ωB97X-D3(BJ) gives the product-side complex in the gas-phase protolytic ligand exchange Pt(CH3O)2F4 + CH3OH → Pt(CH3O)3F3 + HF (triplet electronic state) an entropy at 298 K and 1 bar relative to the separated reactants of -141.6 J/(mol K), a total Hirshfeld charge on the first reactant's atoms of -0.32 e and a net spin population on the first reactant's atoms of 1.13. ωB97X-D3(BJ) gives the reactant complex of the gas-phase protolysis Sn(CH3O)3Cl + CH3OH → Sn(CH3O)4 + HCl (singlet) an entropy at 298 K and 1 bar relative to the separated reactants of -161.2 J/(mol K) and a total Hirshfeld charge on the first reactant's atoms of -0.21 e. ωB97X-D3(BJ) predicts that a ligand-exchange intermediate for RuHCl(CO)3(g) + BH3(g) → RuH2(CO)3(g) + BH2Cl(g) (singlet spin state, old bonds retained alongside the new) has an entropy at 298 K and 1 bar relative to the separated reactants of -159.8 J/(mol K), a Ru-B distance (additional bond between the two reactants) of 2.46 Å, a Ru-B Mayer bond order (additional bond between the two reactants) of 0.22 and a total Hirshfeld charge on the first reactant's atoms of 0.23 e.